Simulation summary

When the reaction Si3H8(g) → SiH(SiH3)2* + H* (dissociative adsorption) at two top atoms that surface each other across a trough (bare Si and bare Si) on otherwise hydrogen-terminated Si(110) surface (surface cell area 1.25 nm²) is calculated with rev-vdW-DF2//r2SCAN+rVV10 (remark: r2SCAN+rVV10 missed its lab check on barriers; the saddle may be that of another motion), the forward reaction barrier from the adsorbed state is 0.01 eV, the transition state energy with respect to the isolated reactants is -0.53 eV, the reverse barrier height Eb,rev is 2.05 eV and the overall kinetic barrier (largest cumulative energy climb between any state and a later one) is 0.01 eV.
We ran ωB97M-V//ωB97X-D3(BJ) on gaseous TiHCl2⁺ (singlet, cation of: dichlorohydridotitanium) (remark: a ground state's spin is unsure) and found that its ΔE(singlet → triplet) excluding zero-point energy is 0.05 eV.